Computed values

orthorhombic InTlS (space group No. 63), (001) plane strained biaxially by -2.4%, remaining dimensions unchanged by DFT-PBEsol => density of states within about 0.2 eV of the Fermi level 0.199 states/eV per atom, energy relative to the unstrained cell 8.794 meV/atom, mean in-plane stress, positive in tension -2.395 GPa
Cs2SrCdBi2 (space group P-4m2) by TASK => hole mass (harmonic mean over directions) 0.669 m_e